formula	space group	method	result
Ca2 Ge4 Ni3 Rh1	P4̄m2, #115	r2SCAN	average Bader charge of Ca 1.40 e; average Bader charge of Ni -0.42 e; average Bader charge of Rh -0.69 e; average Bader charge of Ge -0.21 e
C1 Sb6 Ti10	P3̄1m, #162	r2SCAN	average Bader charge of Ti 1.13 e; average Bader charge of C -2.08 e; average Bader charge of Sb -1.54 e
MgIn2TiO6	R3	r2SCAN	average Bader charge of Mg 1.76 e; average Bader charge of In 1.96 e; average Bader charge of Ti 2.35 e; average Bader charge of O -1.34 e
As4 Ga4 Hg1 S1	R3m, #160	r2SCAN	average Bader charge of Hg 0.43 e; average Bader charge of Ga 0.80 e; average Bader charge of As -0.72 e; average Bader charge of S -0.76 e
In8 La2 Sn1	P4/mmm, #123	r2SCAN	average Bader charge of La 1.23 e; average Bader charge of In -0.28 e; average Bader charge of Sn -0.23 e
Cu1 Mn1 O6 Sr3	C2/c, #15	r2SCAN+U	average Bader charge of Sr 1.59 e; average Bader charge of Cu 1.07 e; average Bader charge of Mn 1.95 e; average Bader charge of O -1.30 e
Pd2 Te2 Y7	Imm2, #44	r2SCAN	average Bader charge of Y 1.30 e; average Bader charge of Pd -2.83 e; average Bader charge of Te -1.70 e
La2Ni2Pt5In	P4/mbm	r2SCAN	average Bader charge of La 1.58 e; average Bader charge of Ni 0.03 e; average Bader charge of Pt -0.77 e; average Bader charge of In 0.66 e
Hf1 Sc2 Si2	P4/mbm, #127	r2SCAN	average Bader charge of Sc 1.46 e; average Bader charge of Hf 0.65 e; average Bader charge of Si -1.79 e
Fe1 Pt1 Ru1 Ta1	Pmmm, #47	r2SCAN	average Bader charge of Ta 1.47 e; average Bader charge of Fe 0.38 e; average Bader charge of Ru -0.58 e; average Bader charge of Pt -1.27 e
Ca1 Co1 Cr1 P2	I4̄m2, #119	r2SCAN	average Bader charge of Ca 1.44 e; average Bader charge of Cr 0.83 e; average Bader charge of Co 0.02 e; average Bader charge of P -1.15 e
Ba2CuPaS5	Cmc21	r2SCAN+rVV10	average Bader charge of Ba 1.47 e; average Bader charge of Cu 0.48 e; average Bader charge of Pa 2.29 e; average Bader charge of S -1.14 e
Pd1 Si3 Sr2	P6/mmm, #191	r2SCAN	average Bader charge of Sr 1.39 e; average Bader charge of Pd -1.05 e; average Bader charge of Si -0.58 e
Cu2 In5 Ti4	P2/m, #10	r2SCAN	average Bader charge of Ti 1.12 e; average Bader charge of Cu -1.02 e; average Bader charge of In -0.49 e
Cs2 F6 Po1	P3̄m1, #164	r2SCAN	average Bader charge of Cs 0.93 e; average Bader charge of Po 2.75 e; average Bader charge of F -0.77 e
Co1 Rh2 Te4	C2/m, #12	r2SCAN	average Bader charge of Co 0.44 e; average Bader charge of Rh -0.19 e; average Bader charge of Te -0.01 e
TmAsSe	Pnma	r2SCAN	average Bader charge of Tm 1.83 e; average Bader charge of As -0.57 e; average Bader charge of Se -1.26 e
Ge2 La1 Rh1	Immm, #71	r2SCAN	average Bader charge of La 1.52 e; average Bader charge of Rh -0.88 e; average Bader charge of Ge -0.32 e
Al1 Mn8 V3	P3m1, #156	r2SCAN	average Bader charge of V 0.81 e; average Bader charge of Mn -0.41 e; average Bader charge of Al 0.87 e
Co4PtGa5	P4/mmm	r2SCAN	average Bader charge of Co -0.31 e; average Bader charge of Pt -0.86 e; average Bader charge of Ga 0.42 e
Ir1 Zr1	Cmcm, #63	r2SCAN	average Bader charge of Zr 1.76 e; average Bader charge of Ir -1.76 e
Cs1 Eu1 S2	R3̄m, #166	r2SCAN+rVV10	average Bader charge of Cs 0.79 e; average Bader charge of Eu 1.77 e; average Bader charge of S -1.28 e
Pd5 Pt1	Cmmm, #65	r2SCAN	average Bader charge of Pd 0.04 e; average Bader charge of Pt -0.21 e
Ba1 La1 Mg2 Ru1	P4/mmm, #123	r2SCAN	average Bader charge of Ba 0.92 e; average Bader charge of La 0.83 e; average Bader charge of Mg 0.90 e; average Bader charge of Ru -3.55 e
Si1 Te3 Y4	Cmmm, #65	r2SCAN+rVV10	average Bader charge of Y 1.68 e; average Bader charge of Si -2.27 e; average Bader charge of Te -1.49 e
Cu3 Ga4 Mg2	Fmmm, #69	r2SCAN	average Bader charge of Mg 1.59 e; average Bader charge of Cu -0.58 e; average Bader charge of Ga -0.36 e
Au1 Ca8 Zn2	Cm, #8	r2SCAN	average Bader charge of Ca 1.08 e; average Bader charge of Au -2.97 e; average Bader charge of Zn -2.71 e
Mn5 Sb1	Cmmm, #65	r2SCAN	average Bader charge of Mn 0.19 e; average Bader charge of Sb -0.93 e
Ag2 F8 Ni3	C2/m, #12	r2SCAN+U	average Bader charge of Ag 0.81 e; average Bader charge of Ni 1.48 e; average Bader charge of F -0.76 e
Ag2 In1 La2	Cmmm, #65	r2SCAN	average Bader charge of La 1.33 e; average Bader charge of Ag -0.82 e; average Bader charge of In -1.01 e
Nb12Au3Al	Pmmm	r2SCAN	average Bader charge of Nb 0.46 e; average Bader charge of Au -1.78 e; average Bader charge of Al -0.11 e
Li1 O6 Sc1 Si2	C2/c, #15	r2SCAN	average Bader charge of Li 0.91 e; average Bader charge of Sc 2.15 e; average Bader charge of Si 3.34 e; average Bader charge of O -1.62 e